C4H7BrINTe2 in #9 (at 6 GPa) was studied in HSE, where its calculated smallest direct gap equals 2.317 eV and its harmonic average of the effective mass of holes over crystal directions equals 1.712 mₑ.